Computed values

According to HISS, a stack of HfO2 on GaN(0001) (interface #1, HfO2 in contact with the (0001) Ga face of GaN) (remark: one small model of the interface; the same calculation in HSE06 missed its lab check) has a VBO, GaN relative to a-HfO2, Ev(GaN) − Ev(a-HfO2) of 1.23 eV and a conduction band offset (CBO) of amorphous HfO2 relative to GaN, positive if the amorphous HfO2 CBM is higher of 1.07 eV.
At the ωB97M-V//ωB97X-D3(BJ) level, gaseous FSO3H (name: fluorosulfonic acid) shows a contribution of oxygen 2p atomic orbitals to the molecular orbital that loses an electron on vertical ionization of 93 % and a root-mean-square orbital radius r_rms of the electron removed by vertical ionization of 1.5 angstrom.
According to r2SCAN meta-GGA, an O atom (bonded to 2 In and 2 Zn; 3.08 Å from the defect) at an O vacancy (charge +2; the missing O was bonded to 2 In, 1 Ga and 1 Zn; nearest metals In at 2.0 Å, Zn at 2.2 Å, Ga at 2.3 Å, In at 2.7 Å and Zn at 3.3 Å) in amorphous In-Ga-Zn oxide (In:Ga:Zn = 1:3:6) (remark: such values missed their lab check; a learned potential made the glass; includes a lasting rearrangement of the glass) has an oxygen-17 quadrupolar coupling C_Q of -1.40 MHz and an EFG asymmetry parameter η of 0.20.
At the r²SCAN+rVV10 level, a full inhibitor layer of 3-hexyne (bound by hexyne + H* → C6H11*) on OH-terminated amorphous TiO2 (4.1 OH nm⁻²) (1.46 nm² surface unit cell, packing density 2.7 molecules/nm²) (remark: one patch of a glass that a learned potential made; sensitive to the site) shows a mean C-O bond length to the surface of 1.36 angstrom, a mean C-Ti bond length to the surface of 2.56 angstrom, an average total Bader charge of the largest chemisorbed fragment of a molecule of 0.68 e and a change in the surface-normal dipole moment per cell compared with the uninhibited surface, positive if its positive end is on the vacuum side of 0.78 e Å.
According to optB88-vdW//r²SCAN+rVV10, Hf(NO3)4 adsorbed on OH-terminated amorphous Ta2O5 (4.7 OH nm⁻²) (1.27 nm² supercell) (remark: not checked against measurements; one patch of a glass that a learned potential made; the slab has a lower form) has an adsorption energy for molecular (undissociated) adsorption, negative if favourable of -2.43 eV.
According to scalar-relativistic r²SCAN, the isolated neutral Zn–Y diatomic system (putative electronic ground state) has an ε_HOMO(R = 1.2 Å) of -3.10 eV, an ε_HOMO(R = 1.3 Å) of -3.24 eV, an ε_HOMO(R = 1.4 Å) of -3.37 eV, an ε_HOMO(R = 1.5 Å) of -3.47 eV, an ε_HOMO(R = 1.6 Å) of -3.56 eV and an ε_HOMO(R = 1.8 Å) of -3.57 eV.
According to ωB97M-V/C-PCM//B3LYP-D4, the aqueous cleavage of the Si-O bond of Si(OSiH3)2F-OSiH3 (a cluster model of SiO2) by H2SO4 (3 further explicit waters, etchant at 1 mol/L, its parts already together, associative path) (remark: this method missed its lab check; in ωB97M-V/SMD it lies below a neighboring minimum, so is no barrier from that side) has a G_rel of the 2nd TS (H transfer, 25 °C, reference: reactants at infinite separation) of 56.7 kJ/mol and a relative Gibbs energy of TS3 (Si-O scission, 25 °C, separated reactants = 0) of 69.2 kJ/mol.
According to ωB97M-V/SMD//B3LYP-D4, the cleavage of the Ge-H bond in Ge(GeH3)F2-H (Ge cluster model) by aqueous HF2⁻ (3 additional explicit water molecules, 1 M etchant, associative mechanism) (remark: this method missed its lab check; ωB97M-V's barriers for Ge and SiGe are far above those from measured etch rates) has a free energy of activation ΔG_act (25 °C, max. rise from reactants or any prior minimum) of 108.4 kJ/mol, a base-10 logarithm of the per-bond Eyring rate in s⁻¹ at 25 °C and an etchant concentration of 1 mol L⁻¹ of -6.2 and a base-10 logarithm of the second-order rate constant per bond in L/(mol·s) from the Eyring equation at 25 °C and infinite dilution of -6.2.
According to HSE06 on r²SCAN geometries, a Ga atom (bonded to 5 O; 3.95 Å from the defect) at interstitial H (charge -1; as a hydroxyl; nearest metals Ga at 2.6 Å, Ga at 2.6 Å, Ga at 2.7 Å, Ga at 2.8 Å and Ga at 2.8 Å) in amorphous In-Ga mixed oxide with a molar In-to-Ga ratio of 1:5 (remark: such values missed their lab check; a learned potential made the glass; metals trap two of the electrons, and in HSE06 such forms are almost never as stable as charge +1; includes a lasting rearrangement of the glass) has a nuclear quadrupole coupling constant C_Q of ⁷¹Ga of -23.6 MHz.
At the TASK on r²SCAN+rVV10 geometries level, 2H-stacked MoSe2 (P63/mmc) in which tantalum substitutes for 4.17% of the molybdenum atoms (impurity density 6.7×10²⁰ cm⁻³) (bulk layered structure, periodically repeated neutral impurities, r2SCAN+rVV10 lattice of the pure host, spin-orbit coupling not included) (remark: not checked against measurements; the sampled k-points may miss some valleys) shows a hole Fermi energy measured down from the top of the valence band of 0.253 eV and an εc − εF of 1.435 eV.
At the PBEsol on r²SCAN geometries level, the (11-20) IDB* in hexagonal InN (space group P6_3mc) (remark: not checked against measurements) shows a planar fault energy of 240 mJ/m².
According to RPBE//rev-vdW-DF2, adsorbed HI + adsorbed Cl → adsorbed HCl + adsorbed I over Rh(111) has an activation barrier with respect to the separately adsorbed reactants of 0.17 eV.
At the RPBE//PBE0-D3(BJ) level, the gas-phase reaction MoOI2 → MoOI + I (remark: not checked against measurements) shows an enthalpy change for the reaction at 298 K of 285.7 kJ/mol.
At the r²SCAN+rVV10 level, In-doped layered hexagonal Al0.83Sc0.17N (8.33% of cation sites, layers held flat) (stress-free, Al36Sc8In4N48 SQS supercell, one configuration) shows a volume per cation site of 21.42 Å^3 and an axial ratio of 1.265.
At the RPBE//r²SCAN+rVV10 level, the reaction 1/2 H2(g) → H(surface) on H-covered Pd(111) at a coverage of 3.8 H atoms/nm², starting from the clean surface (0.79 nm² surface cell) (remark: r2SCAN+rVV10 missed its lab check; its electronic state is in doubt; r2SCAN+rVV10's magnetism here may be an artefact) shows a mean differential reaction energy over the range from zero to this coverage of -0.36 eV and an interval-averaged reaction energy (coverage from 1.3/nm² to the current coverage) of -0.37 eV.
At the r2SCAN meta-GGA level, an O vacancy near the interface of a HfO2 and SiO2 bilayer on Si(001), HfO2 outermost (2.6 Å into the amorphous SiO2 from interface 1, the upper (001) face of Si against SiO2, total charge 0, reaction: among the atoms of Si-Si + HF, a step that breaks F-H and forms Hf-O, O-Hf, Si-H and Si-F) (remark: one path at one site in one model; a more direct path may be much lower; not checked against measurements) shows an ETS − E(site⁰) − E(HF, gas) of 0.93 eV.
According to r²SCAN+rVV10, a C atom (bonded to 3 C, and to Ti of the surface) of intact adsorbed benzaldehyde on bare TiN(100) (coverage 0.86 per nm²) has a minimum C–C bond length of 1.40 angstrom, a maximum bond distance r_max(C–C) of 1.46 angstrom, an adsorbate–substrate bond distance d(C–Ti) of 2.60 angstrom and a height relative to the topmost heavy atom of the surface before adsorption of 2.4 angstrom.
According to HSE06 (partly with r²SCAN force constants) + T-matrix and Boltzmann transport, the point defect O_P in zinc-blende BP (off-centre O configuration, q = -1, n_def = 1 × 10^20 cm^-3, phonon–electron scattering omitted) (remark: the same calculation in r2SCAN missed its lab check on dopants that give free carriers; from a small supercell, whose images affect the defect strongly) has a κL reduction at room temperature of 71 % and a defect contribution to the thermal resistivity at room temperature of 4.5 m K/kW.
According to rev-vdW-DF2, CH3(ads) on CoSi2(111) with Si termination has a nearest surface Si distance from adsorbate C of 1.90 angstrom and an adsorbate C–H bond length of 1.10 angstrom.
At the PBEsol ΔSCF on r²SCAN geometries level, Sn_Ge-F_i in zinc-blende Si0.5Ge0.5 (an ordered alloy, charge +1, atom: Sn with 1 F at 2.13 Å and 3 Si at 2.50 to 2.52 Å, part of the defect) (remark: such values missed their lab check, which had only other elements; the reference defect: metastable, as the same atoms form a lower defect; one k-point can split like atoms by about 0.3 eV) shows a Sn 3d XPS chemical shift vs. Sn on the Ge site (q = 0) of 0.87 eV.
At the rev-vdW-DF2 level, HCN adsorbed on the Si-terminated (10-11) surface of hexagonal MoSi2 shows a nearest surface Si distance from adsorbate C of 1.86 angstrom, a nearest surface Mo distance from adsorbate C of 2.28 angstrom, a nearest surface Si distance from adsorbate N of 1.80 angstrom, a nearest surface Mo distance from adsorbate N of 2.23 angstrom, an adsorbate C–H bond length of 1.10 angstrom and an adsorbate C–N bond length of 1.39 angstrom.
At the r²SCAN with semicore states level, an In atom (bonded to 6 O at 2.05 to 2.61 Å) in InGaZnO4 (amorphous, low density, 5.24 g/cm³) (pristine, quenched model 8) (remark: such values missed their lab check, which had only other elements; a learned potential made the glass) shows a C_Q (e²qQ/h) of ¹¹⁵In of -215 MHz.
According to ωB97M-V//ωB97X-D3(BJ), gaseous RhOI2 (name: diiodooxorhodium) (remark: spin-contaminated) has an energy change on structural relaxation of the anion after vertical electron attachment of -0.57 eV.
According to PBEsol on HSE06 geometries, Ga_Zn-V_Zn in ZnO (charge +1, spin 1, about Cs symmetry, nucleus: Ga with 4 O at 1.81 to 1.90 Å, part of the defect, 4.77 Å from the atom with the most spin) has a ⁶⁹Ga quadrupole coupling constant of -19.8 MHz and a Voronoi spin population of the atom of 0.000 electrons.